a Si dangling bond (backed by one Ge, one O and one Si) with As in place of the Si near the interface of HfO2/SiO2 on Si0.5Ge0.5(001) strained to Si (distance into Si0.5Ge0.5 from interface 1: 0.6 Å (upper (001) face of Si0.5Ge0.5, SiO2 overlayer)) was studied in HSE06 (remark: one site in one model; shallow levels aren't counted), where its stable charge across the gap of Si0.5Ge0.5 equals 0.00 e.